Calculated properties

Within DFT-PBEsol, Y2Hf2N3 (R-3m) is found to have a bulk modulus of 179 GPa.
CdC6O4N10H8 (#15) was studied in r²SCAN+rVV10, where its bulk modulus equals 22 GPa.
Pb2WO5 (#12) was studied in r²SCAN+rVV10, where its bulk modulus equals 40 GPa.
Hf2CuN (#194) was studied in DFT (r2SCAN), where its bulk modulus equals 169 GPa.
Within r²SCAN+rVV10, trimagnesium diborate (#58) is found to have a bulk modulus of 139 GPa.
AuHg4I2 (I4/mmm) was studied in r²SCAN+rVV10, where its bulk modulus equals 33 GPa.
Ba4Ti6Si4O25 (#12) was studied in r²SCAN+U, where its bulk modulus equals 123 GPa.
Within DFT (r2SCAN), Sc3In (#221) is found to have a bulk modulus of 66 GPa.
Within DFT (r2SCAN), SrFe31 (#225) is found to have a bulk modulus of 153 GPa.
Within r²SCAN+U, KYMnWO6 (P21) is found to have a bulk modulus of 117 GPa.
Mg3Cu3Ga8 (Immm) was studied in DFT (r2SCAN), where its bulk modulus equals 78 GPa.
Pd5AgSi (#123) was studied in r²SCAN+rVV10, where its bulk modulus equals 173 GPa.